Simulation summary

* Re3Co (P6_3/mmc, No. 194): PET-OMATPES scaled to r²SCAN, in a cluster expansion on structures that the potential relaxed and DFT didn't order–disorder temperature T_OD from a cluster expansion fitted to ML-potential energies and scaled to DFT 1830 K, onset temperature of the fully disordered phase (DFT-scaled ML-potential cluster expansion) 1880 K, antisite defect fraction x_AS(1000 K) from a DFT-scaled MLFF cluster expansion 0.2 %, ordering energy from an MLIP-based cluster expansion, scaled to DFT 104 meV/atom
* NiBe (Pm-3m): PET-OMATPES scaled to r²SCAN, in a cluster expansion on structures that the potential relaxed and DFT didn't (remark: or higher) order–disorder temperature T_OD from a cluster expansion fitted to ML-potential energies and scaled to DFT 4000 K, onset temperature of the fully disordered phase (DFT-scaled ML-potential cluster expansion) 4000 K
* Rh7Al (Fm-3m, No. 225): PET-MAD scaled to r²SCAN, in a cluster expansion on structures that the potential relaxed and DFT didn't order–disorder temperature T_OD from a cluster expansion fitted to ML-potential energies and scaled to DFT 1150 K, onset temperature of the fully disordered phase (DFT-scaled ML-potential cluster expansion) 1220 K, antisite defect fraction x_AS(1000 K) from a DFT-scaled MLFF cluster expansion 6.4 %, ordering energy from an MLIP-based cluster expansion, scaled to DFT 40 meV/atom